Simulation summary

1. single Co adatom on Si(100)-(2×1), with one NH2 and one H on each dimer, and every NH2 on the same side of the row, reacted surface configurations included: DFT (PBEsol) (remark: the same calculation in r2SCAN+rVV10 missed its lab check; an atom lies within the surface; it reacts with the surface, and a lower structure may well be missing) energy released on adsorbing a free atom from vacuum (positive if exothermic) 5.18 eV